Computed values

Hf₂TiCoV₄Ge₄ in Amm2, #38; PET-OMat-S (machine-learned potential) (remark: doubtful: the cell and its end members may not have kept one structure); enthalpy of mixing ΔH_mix from the I4mm end members HfTiV₂Ge₂ and HfCoV₂Ge₂ 20.53 meV per atom